DFT-r2SCAN predicts that CuSi2P2 [Cm] has an E_f of -0.13 eV/atom.